Calculated properties

## NbWTe4, atomically thin sheet, +2% biaxial strain in its plane
r2SCAN meta-GGA results
wavenumber of the lowest-lying optical phonon at the Brillouin zone centre (negative if imaginary): 70.97 cm⁻¹